Computed values

According to r2SCAN meta-GGA, Hf2Ti3Ge4 (space group P21/c) has a Hf 5d partial density of states at the Fermi level per eV per Hf atom of 0.66, a Ti 3d partial density of states at the Fermi level per eV per Ti atom of 1.12, a Ge 4s partial density of states at the Fermi level per eV per Ge atom of 0.008 and a Ge 4p partial density of states at the Fermi level per eV per Ge atom of 0.097. According to r2SCAN meta-GGA, monoclinic Y4ScS7 (space group Cm, No. 8) has a visible transmittance T_vis at a film thickness of 10 nm of 88 %, a spectral width of the indefinite-permittivity range of 0.64 eV and an interband ε2 averaged over 800–2500 nm of 3.4.